Computed values

Hf2GaC (R-3m), neutral C vacancy, 28-atom cell, from the pure elements
functional: GGA-PBEsol
formation energy: 3.20 eV

BaPt₃Ni₂ (P6/mmm), neutral Pt-on-Ni antisite (PtNi), relative to the pure elements, supercell of 36 atoms
functional: r²SCAN
formation energy: -0.18 eV

Ir₃Cu (C2/m), neutral Cu vacancy (VCu), supercell of 36 atoms, under iridium-rich conditions
functional: HSE
remark: doubtful: it includes the strain energy of another functional's geometry
formation energy: 1.86 eV

rutile-type ZrO₂, neutral H interstitial (Hᵢ), supercell of 24 atoms, under oxygen-rich conditions
functional: GGA-PBEsol
formation energy: 1.69 eV

Cs₄ClI₃ (Cmmm), neutral I interstitial (Iᵢ), relative to the pure elements, supercell of 32 atoms
functional: MACE-MPA-0 (machine-learned potential)
remark: doubtful: the cell, or its vacuum, may be too small for this result
formation energy: -0.24 eV

Fr₂NaFeCl₆ (Fm3̄m), neutral O interstitial (Oᵢ), relative to the pure elements, supercell of 30 atoms
functional: r2SCAN+rVV10
remark: doubtful: it includes the strain energy of another functional's geometry
formation energy: 2.62 eV

ZrCu6Ga6 (C2/m), neutral Ga vacancy (site 2 of 3), 26-atom cell, from the pure elements
functional: HSE
remark: doubtful: it includes the strain energy of another functional's geometry
formation energy: 1.54 eV

Zr₆FeSn₂ (P6̄2m), neutral Zr interstitial (Zrᵢ), relative to the pure elements, supercell of 27 atoms
functional: PET-MAD-S 1.6 (machine-learned potential)
formation energy: 3.64 eV